Task: estimate the DFT (PBEsol) result for Na3AgTe4O14 (#12).
Answer: E_mix (ref. Ag2Te2O7 and Na2Te2O7, both Imma) -0.951 meV/atom

Q: What does N12 give for NaAg3Te4O14 (#12) (remark: doubtful: it includes the strain energy of another functional's geometry)?
A: The E_mix (ref. Ag2Te2O7 and Na2Te2O7, both Imma) is -1.907 meV/atom.